Simulation summary

N2Sr3 [#167] was studied in GLLB-SC, where its computed energy gap equals 1.66 eV.